Calculated properties

formula & space group & system & theory & remark & result & experiment \\
\hline
In2Ga2S3Se & R3m & neutral selenium vacancy, 32 atoms per supercell, pure elements as reference & HSE06+D3(BJ) & doubtful: it includes the strain energy of another functional's geometry & formation enthalpy 3.57 eV & - \\
Al4GaP3As2 & Cm & - & HSE & - & shortest interatomic distance 2.372 Å & - \\
Sb6S3Se2Te4 & Cm & - & HSE06+D3 & - & mean interlayer spacing ⟨d⟩ 10.00 Å & - \\
Ni2HfGe2 & P4/nmm & neutral nickel vacancy (4-fold site), 40-atom host supercell & GGA-PBEsol & - & D(E) averaged from about 0.4 eV below to about 0.4 eV above E_F 0.435 states/eV per atom & - \\
PbBrI & P-62m & - & AM05 & - & second-order elastic constant C33 43.41 GPa; second-order elastic constant C44 20.37 GPa; ν_H 0.409 & - \\
TaNi2Al2Ge & I4/mmm & - & optB88-vdW & doubtful: it includes the strain energy of another functional's geometry & E_mix (ref. TaNi2Al3 and TaNi2Ge3, both P4/mmm) -29.17 meV atom⁻¹ & - \\
LiBeN(0 0 1) surface & P21/c & slab thickness = 9.4 Å & HISS & - & ionization potential 6.07 eV & - \\
Hf4GeSi & I422 & neutral germanium-on-silicon antisite, 24-atom host supercell & vdW-DF-cx & - & D(E) averaged from about 0.4 eV below to about 0.4 eV above E_F 0.451 states/eV per atom & - \\
Y4N2STe2(1 1 0) surface & C2/m & slab thickness = 11.1 Å & r²SCAN+D3(BJ) & - & electron affinity χ 3.12 eV & - \\
In6NP3As2 & Cm & - & GGA-PBEsol & - & formation energy -0.08 eV per atom & - \\
Ca4GeS5 & I4 & - & r²SCAN & - & hole effective mass (harmonic mean over directions) 0.801 m_e & - \\
Ba2Sr2RhAu & P-4m2 & - & r²SCAN & - & density 5.600 g cm⁻³; mean distance to the closest neighbouring atom 3.143 Å; a 5.357 Å; unit cell dimension c 7.746 Å; mean Sr–neighbor distance (10 nearest neighbors) 3.632 Å; mean Ba–neighbor distance (10 nearest neighbors) 3.636 Å & - \\
CoNi3 & C2/m & - & PBEsol+SOC & - & D(E) averaged from about 0.4 eV below to about 0.4 eV above E_F 1.315 states/eV per atom; maximum site-projected spin moment 1.650 Bohr magnetons; max. abs. orbital moment on a single atom 0.066 Bohr magnetons & CoNi3 (Fm-3m): ordered moment = 1.9 μB (for Co, neutron diffraction) \\
KNa2SbCl6 & R3 & strontium at the sodium position (site 1 of 2), 1-in-8 replacement & GGA-PBEsol & - & a 7.217 Å; unit cell dimension c 19.08 Å; mean dopant-site bond length (CN = 6) 2.851 Å; volumetric strain based on volume per atom 2.003 % & - \\
CrMn2Co(1 1 0) surface & P4/mmm & slab thickness = 4.0 Å & optPBE-vdW & doubtful & net magnetization 1.08 μB per atom & - \\
ZnTe (zinc telluride) & R-3m & freestanding sheet, 3-layer & PBEsol+D3(BJ) & - & hole effective mass (harmonic mean over directions) 0.210 m_e & - \\
Sc5Ni2Bi & I4/mcm & neutral nickel vacancy, 32-atom host supercell & HSE & - & D(E) averaged from about 0.4 eV below to about 0.4 eV above E_F 0.697 states/eV per atom & - \\
Hg4Zn4SeSTe6 & P1 & - & Stillinger-Weber (force field) & - & S-wave velocity of the polycrystalline material 1.673 km/s; elastic-constant Debye temperature T_D 181.8 K & - \\
PtTe & R-3m & beryllium at the platinum position, 1-in-14 replacement & r²SCAN+rVV10 & - & a 3.956 Å; unit cell dimension c 20.14 Å; mean dopant-site bond length (CN = 6) 2.557 Å; volumetric strain based on volume per atom -0.821 % & - \\
TiWN & I41md & S substituting for N, 1 in 10 & r²SCAN+rVV10 & - & substitution energy E_sub 2.88 eV & - \\
Cd3ZnSe3Te(0 1 0) surface & Cm & slab thickness = 6.4 Å & r²SCAN+rVV10 & - & ionization potential 5.95 eV & - \\
Au2Sn & I4/mmm & - & r²SCAN+SOC & - & D(E) averaged from about 0.2 eV below to about 0.2 eV above E_F 0.285 states/eV per atom; average Fermi velocity 10.82 10⁵ m/s & - \\
SrAl2P2 & P63/mmc & Si substituting for Al, 1 in 12 & r²SCAN & - & calculated highest occupied to lowest unoccupied eigenvalue gap 0.000 eV & - \\
Bi2Sb2STe5 & Cm & - & r²SCAN+D3(BJ) & - & calculated VBM–CBM gap 0.36 eV & - \\
modified spinel magnesium orthosilicate & - & bismuth at the magnesium position (site 1 of 3), 1-in-8 replacement & r²SCAN+D3(BJ) & - & net spin magnetic moment per cell 1 Bohr magnetons; maximum site-projected spin moment 0.182 Bohr magnetons & - \\
Bi6TeO12 & R-3 & P substituting for O (next to 1 Te), 1 in 24 & r²SCAN & - & substitution energy E_sub 4.78 eV & - \\
Ga3Al3N4As2 & P3m1 & - & r²SCAN & - & a 3.400 Å; unit cell dimension c 17.09 Å & - \\
AgAlS2 (silver aluminum sulfide) & P3m1 & bismuth at the sulfur position (4-fold site), 5.56% Bi substitution & vdW-DF2 & doubtful: the moment doesn't fit the electron count, so bands are partly filled on this k-mesh & net spin magnetic moment per cell 0.776 Bohr magnetons; maximum site-projected spin moment 0.190 Bohr magnetons & - \\
TaPt8(1 1 0) surface & I4/mmm & slab thickness = 11.8 Å & BEEF-vdW & - & calculated VBM–CBM gap 0.00 eV & - \\
Zn6SSe2Te3 & Pm & neutral selenium self-interstitial, 24-atom host supercell & r²SCAN & - & calculated max. energy gap near E_F 1.635 eV; calculated highest occupied to lowest unoccupied eigenvalue gap 1.635 eV & - \\
FeCo4Al5 & P4/mmm & - & GGA-PBEsol & - & a 2.824 Å; unit cell dimension c 14.15 Å; density 6.277 g cm⁻³; mean distance to the closest neighbouring atom 2.439 Å; shortest interatomic distance 2.434 Å & - \\
TaCoTe5 & Cmcm & freestanding sheet, 1-layer-thick film & r²SCAN+rVV10 & - & D(E) averaged from about 0.2 eV below to about 0.2 eV above E_F 0.482 states/eV per atom & - \\